Task: estimate the r2SCAN result for Al2MgN9Zr6 (space group No. 160).
Answer: B0 226 GPa